Task: estimate the HSE06-D3(BJ)//r2SCAN+rVV10 result for the etch step NF3(g) → F (on 1 Ti) + F (on 2 Ti) + NF (on 1 O), which frees NOF (NF3 breaking its N-F bond) on unmodified anatase TiO₂(101) (1.16 nm² cell) (remark: not checked against measurements).
Answer: ΔE_ads before reaction (negative if bound) -0.35 eV and reaction energy ΔE_r from the isolated reactants to the product -3.64 eV

Task: estimate the r2SCAN+rVV10 result for the reaction GeH4(g) + H* → GeH3* + H2(g) (exchange with a surface group; the molecule's Ge atom gives one of its own H atoms to the leaving group, and takes the surface's) at a surface Si atom on H-passivated Si(001)-(2×1) with −1.5% biaxial in-plane strain (2.29 nm² cell) (remark: not checked against measurements).
Answer: adsorption energy of the reactant before it reacts (negative values mean binding) -0.17 eV, reaction energy from separated reactants to separated products -0.30 eV, E_rxn with the gaseous product still adsorbed, relative to the separated reactants -0.32 eV and E_des of the gaseous product 0.02 eV